First-principles data

Within r2SCAN+rVV10, Ni7SbAs2 in I4/mmm is found to have a density of 8.84 g/cm³, an energy above competing phases of 25 meV/atom, a cohesive energy of 4.52 eV/atom and a states at Fermi level of 0.65 per eV per atom. Within r2SCAN+U, Pr2NiMnO6 in P21/c is found to have a density of 7.06 g/cm³ and an energy above competing phases of -49 meV/atom.